First-principles data

- HCOOH on the (111) surface of copper: rev-vdW-DF2 (remark: this method missed its lab check) E_ads (negative if bound) -0.42 eV, reaction energy to form it from the gases H₂O, CH₄ and H₂ 1.54 eV
- AlMe3 adsorbed on β-Si3N4(0001) with 6.0 Cl and 6.0 NH per nm², coverage 0.67 per nm², intact: RPA+rSE@PBEsol//r2SCAN+rVV10 (remark: not checked against measurements; counts from the monomer, though the vapour can be largely dimers; at best metastable, as a reacted form is lower in r2SCAN+rVV10) adsorption energy E_ads (negative = exothermic) -0.36 eV
- Al(C2H5)2Br adsorbed on Al-terminated Al3Ta(110): optB88-vdW//rev-vdW-DF2 (remark: the same calculation in rev-vdW-DF2 missed its lab check; some starts fell apart, so it may be short-lived) E_ads (negative if bound) -1.73 eV, formation energy relative to Al(s), HBr(g), CH₄(g) and H₂(g) -0.23 eV
- CoCp2 adsorbed on a free monolayer of MoS2, coverage 0.72 per nm², intact: RPBE-D3//r2SCAN+rVV10 (remark: not checked against measurements; the gap nearly closes, so it's sensitive to the cell and method) adsorption energy E_ads (negative = exothermic) -0.77 eV
- NH₃ on Mo(110) precovered with 1.1 ethylbenzene molecules per nm², 1.75 nm² cell, PhEt: ethylbenzene: optB88-vdW//rev-vdW-DF2 (remark: the same calculation in rev-vdW-DF2 missed its lab check on clean surfaces) E_ads (negative if bound) -1.02 eV
- (2,4-dimethylpentadienyl)(ethylcyclopentadienyl)ruthenium adsorbed on amorphous Si2N2O with 1.7 NH2, 3.4 OH and 3.4 NH per nm², coverage 0.85 per nm², intact: r2SCAN+rVV10 (remark: not checked against measurements; one small patch, and a learned potential made the glass; the surface is metastable, as it has a lower form) adsorption energy E_ads (negative = exothermic) -0.97 eV
- B₂H₆ on the rutile SnO₂(110) facet, hydroxylated with 4.7 terminal and 4.7 bridging OH per nm², coverage 0.78 per nm², intact: r2SCAN+rVV10 (remark: not checked against measurements; depends on the slab's thickness) adsorption energy E_ads (negative = exothermic) -0.30 eV
- BH₃/Si(100)-(2×1)-H (one H bonded to each dimer atom), coverage 0.85 per nm², intact: r2SCAN+rVV10 (remark: not checked against measurements; counts from the monomer, though the vapour can be largely dimers) adsorption energy E_ads (negative = exothermic) -0.86 eV
- SiH2Cl2 adsorbed on 4H-SiC(0001), with one OH on each top Si atom, coverage 1.02 per nm², intact: r2SCAN+rVV10 (remark: not checked against measurements; an idealized termination) adsorption energy E_ads (negative = exothermic) -0.33 eV
- ZnEt2 adsorbed on fluorinated α-Al2O3(0001), with 15.3 bridging F per nm², coverage 0.73 per nm², intact: RPA+rSE@PBEsol//r2SCAN+rVV10 (remark: not checked against measurements) adsorption energy E_ads (negative = exothermic) -0.33 eV
- Ru(chd)(CO)3 adsorbed on Ru(0001) precovered with 7.5 O per nm², 1.59 nm² cell, chd: 1,3-cyclohexadiene: optB88-vdW//rev-vdW-DF2 (remark: the same calculation in rev-vdW-DF2 missed its lab check on clean surfaces) E_ads (negative if bound) -2.42 eV, ΔΔE_ads vs. clean surface (positive = weaker binding) 1.02 eV
- SiF₄/m-ZrO₂(1̄11) (clean surface), coverage 0.75 per nm², intact: RPBE-D3//r2SCAN+rVV10 (remark: not checked against measurements; at best metastable, as a reacted form is lower in r2SCAN+rVV10) adsorption energy E_ads (negative = exothermic) -1.22 eV
- XeF₂ adsorbed on Si₀.₅Ge₀.₅(100) with OH on the Si and H on the Ge of each dimer, on alternate sides of the row, coverage 0.82 per nm², intact: HSE06-D3//r2SCAN+rVV10 (remark: not checked against measurements; one random arrangement of the alloy; at best metastable, as a reacted form is lower in r2SCAN+rVV10) adsorption energy E_ads (negative = exothermic) -0.43 eV
- SiH3(NMe2) adsorbed on bare monoclinic HfO2(001), coverage 0.95 per nm², intact: RPBE-D3//r2SCAN+rVV10 (remark: not checked against measurements; the surface is metastable, as it has a lower form; at best metastable, as a reacted form is lower in r2SCAN+rVV10; a bond of the surface opens) adsorption energy E_ads (negative = exothermic) -1.48 eV
- SiH2Br2 adsorbed on α-cristobalite SiO2(101) with 4.9 single silanols per nm², coverage 0.61 per nm², intact: r2SCAN+rVV10 (remark: this method missed its lab check) adsorption energy E_ads (negative = exothermic) -0.46 eV
- H2O adsorbed on bare wurtzite ZnO(10-10), coverage 0.75 per nm², intact: RPA@PBEsol//r2SCAN+rVV10 adsorption energy E_ads (negative = exothermic) -1.09 eV
- SiI₃OCH(CH₃)₂(ads) on the mixed Si–Ti termination of C54-TiSi₂(131) (unit cell edges a < b < c): RPBE//rev-vdW-DF2 (remark: the same calculation in rev-vdW-DF2 missed its lab check; an adsorbate has partly split; some starts fell apart, so it may be short-lived) E_ads (negative if bound) -0.89 eV, ΔE_form against gas-phase CH₄, H₂O, SiH₄, HI and H₂ -0.72 eV
- clean NiSi(010) with adsorbed CO, face indexed in Pnma with b the shortest axis, coverage 0.89 per nm², intact: rev-vdW-DF2 (remark: not checked against measurements; the thin slab distorts; the surface is metastable, as it has a lower form) adsorption energy E_ads (negative = exothermic) -1.24 eV
- Al(dmap)Cl2 adsorbed on Al/Ni-terminated NiAl(110), dmap: 1-dimethylamino-2-propoxide: optB88-vdW//rev-vdW-DF2 (remark: the same calculation in rev-vdW-DF2 missed its lab check; an adsorbate has partly split) E_ads (negative if bound) -1.85 eV, formation energy (against Al(s), CH4(g), H2O(g), NH3(g), HCl(g) and H2(g)) -1.72 eV
- SiH₂Cl₂ on GaN(0001) with 75% of top Ga sites capped by NH₂ and 25% by NH₃, coverage 0.95 per nm², intact: ωB97M-V//r2SCAN+rVV10 (remark: not checked against measurements; the slab has an unscreened polarization field) adsorption energy E_ads (negative = exothermic) -0.42 eV
- Cu(acac)2 adsorbed on Al-terminated θ-CuAl2(001) precovered with 10.9 O per nm², 1.83 nm² cell, acac: acetylacetonate: r2SCAN+rVV10//rev-vdW-DF2 (remark: the same calculation in rev-vdW-DF2 missed its lab check on clean surfaces; the surface itself rearranges; the layer rearranges into a lower form than its reference; an adsorbed state may be short-lived; it may split as it lands) E_ads (negative if bound) -4.60 eV
- MoO₂I₂/Mo₃Si(110) (Si-terminated): RPBE//rev-vdW-DF2 (remark: the same calculation in rev-vdW-DF2 missed its lab check) E_ads (negative if bound) -1.78 eV, formation energy relative to Mo(s), HI(g), H₂O(g) and H₂(g) -2.61 eV
- aniline adsorbed on hydroxylated β-Ga2O3(010), with 5.8 terminal OH and 5.8 bridging OH per nm², coverage 0.73 per nm², intact: HSE06-D3//r2SCAN+rVV10 (remark: not checked against measurements) adsorption energy E_ads (negative = exothermic) -1.20 eV
- AlH₃ on the (110) surface of tungsten: RPBE//rev-vdW-DF2 (remark: the same calculation in rev-vdW-DF2 missed its lab check) E_ads (negative if bound) -3.05 eV, E_form (ref. Al(s), H₂(g)) -1.75 eV